Computed values

| Compound | Symmetry | System | Functional | Computed band gap [eV] | observed |
|---|---|---|---|---|---|
| DyCd | Pm-3m | - | HSE | 0.00 | - |
| ZrRhCuSi2(100) | I-4m2 | film thickness 5.6 Å | HSE | 0.00 | - |
| InGa3Al4N6P2 | Cm | - | HSE | 0.72 | - |
| CuGeSiP3 | - | (010) film, about 8 Å thick (on the ordered crystal's own axes), with Sb for the outermost P | vdW-DF3-opt1 | 0.00 | - |
| Ni3Au2CuSn6(10-10) | P-31m | film thickness 6.1 Å | HSE | 0.00 | - |
| Au6Si | R-3 | - | HSE | 0.00 | - |
| CdHg2Zn2Se5 | Imm2 | (100) surface, 6.2 Å film | HISS | 1.98 | - |
| Zr2Ni2Sn(100) | P42/mnm | film thickness 14.0 Å | r²SCAN | 0.00 | - |
| DyNiIn2 | Cmcm | - | GGA-PBEsol | 0.00 | - |
| CaTiF6(100) | C2/m | film thickness 12.3 Å | HSE | 6.83 | - |
| Y5AuTe4 | - | (001)-oriented slab, approximately 9 Å thick, indexed in the ordered unit cell, with Gd on the outermost Y sites | HISS | 0.00 | - |
| xenotime-type ScAsO4 | - | - | GGA-PBEsol | 3.58 | - |
| Pt | I4/mmm | - | GGA-PBEsol | 0.00 | Pt (Fm-3m): band gap 0 eV (a metal, no gap) |
| Cu6Zn | R-3 | - | DFT-LDA | 0.00 | - |
| Pt5Ni | Cmmm | - | PBEsol+DMFT | 0.00 | - |
| Ta2MoN3(10-11) | P-62m | film thickness 9.7 Å | HSE | 0.00 | - |
| Hf2SnS6 | P-31m | nanosheet, 1-layer-thick film | TM | 0.99 | - |
| In2BiTe(110) | Cmcm | film thickness 9.1 Å | HSE | 0.00 | - |
| Al2Se5 | C2/m | nanosheet, 2 layers thick | r²SCAN | 1.72 | - |
| ZrCoCu2(100) | I4/mmm | film thickness 3.6 Å | HSE | 0.00 | - |
| Sr2Bi2NiTe2O12 | R-3 | - | HSE | 4.29 | - |
| W4Ni3(010) | Cm | film thickness 6.6 Å | r²SCAN | 0.00 | - |
| ScTiSi | - | (001)-oriented slab, approximately 7 Å thick, indexed in the ordered unit cell, with Zr on the outermost Sc sites | HSEsol | 0.00 | - |
| WMoS3Se | P2/m | nanosheet, 2 layers thick | rVV10 | 1.15 | - |